Calculated properties

crystal, space group, lab value, method, result
CaThNb2O8, C2, "CaThNb2O8 (monoclinic, C2/c): density = 6.18 g/cm³ (powder)", r2SCAN, density 6.22 g/cm³; energy above competing phases 1 meV/atom; cohesive energy 7.03 eV/atom
Au₃Rb₂, #212, -, r2SCAN, density 8.40 g/cm³; energy above competing phases 132 meV/atom; cohesive energy 2.56 eV/atom; states at Fermi level 0.29 per eV per atom
GaZn₂CuS₄, #82, -, r2SCAN, density 4.27 g/cm³; energy above competing phases 5 meV/atom
Sr₃Li₄Ge₄, #71, -, r2SCAN+rVV10, density 3.82 g/cm³; cohesive energy 3.10 eV/atom; states at Fermi level 0.748 per eV per atom
Cd₃MgSr, #119, -, r2SCAN, density 5.54 g/cm³; energy above competing phases 37 meV/atom; cohesive energy 1.60 eV/atom; states at Fermi level 0.54 per eV per atom
Au₅KP₂, #160, -, r2SCAN, density 7.82 g/cm³; energy above competing phases 181 meV/atom; cohesive energy 3.17 eV/atom; states at Fermi level 0.09 per eV per atom
YSiB, I41md, -, r2SCAN, density 4.72 g/cm³; energy above competing phases 83 meV/atom; cohesive energy 5.65 eV/atom; states at Fermi level 0.09 per eV per atom
InNdO₃ perovskite, -, -, r2SCAN, density 7.45 g/cm³; energy above competing phases -21 meV/atom
SbIF₂, #8, -, rev-vdW-DF2, density 4.63 g/cm³; energy above competing phases 80 meV/atom
Hg₂CaSr₂, #139, -, PBEsol, density 6.33 g/cm³; states at Fermi level 0.65 per eV per atom
Ga₂BaAs₂O₇, #148, -, r2SCAN+rVV10, density 4.37 g/cm³; energy above competing phases 27 meV/atom; cohesive energy 4.91 eV/atom
MgSc₂, #139, -, PBEsol, density 2.71 g/cm³; states at Fermi level 1.18 per eV per atom
Ge₂TeI₂, #164, -, r2SCAN+rVV10, density 5.50 g/cm³; cohesive energy 2.88 eV/atom
WLi₄O₅, #12, -, r2SCAN+U, density 5.57 g/cm³; energy above competing phases 13 meV/atom
FeY₂N₃, #71, -, r2SCAN, density 6.04 g/cm³; energy above competing phases -37 meV/atom; cohesive energy 5.94 eV/atom
Tl₂SrNa, #225, -, PBEsol, density 7.35 g/cm³; states at Fermi level 0.54 per eV per atom